Simulation summary

Crystal & Space group & Case & Theory & Remark & Result \\
\hline
AlGa2InO6 & R3, #146 & - & PBE & doubtful & hole mass (harmonic mean over directions) 1.652 m_e \\
CdO5Zn4 & I-4m2, #119 & in the unit cell of MgZn4O5 & LAK & doubtful & hole mass (harmonic mean over directions) 0.539 m_e \\
GeS6SiSn & Cc, #9 & -3% isotropic strain within the (001) plane & LAK & - & hole mass (harmonic mean over directions) 1.127 m_e \\
Al4AsP3 & P-4m2, #115 & +2.25% equibiaxial strain in (001), other strain components zero & PBE & - & hole mass (harmonic mean over directions) 0.331 m_e; energy relative to the unstrained cell 11.39 meV/atom; mean in-plane stress, positive in tension 3.661 GPa \\